Simulation summary

DFT-r2SCAN gives tetragonal Hf<sub>3</sub>GeO<sub>8</sub> in I-42m a hole hopping barrier of 0.22 eV.